{"formula": "BaCd₂Cs₂Te₄", "sg": "C2/m, #12", "case": "(010) slab, 4.7 Å film", "xc": "r2SCAN", "surface formation energy [J/m²]": 0.25}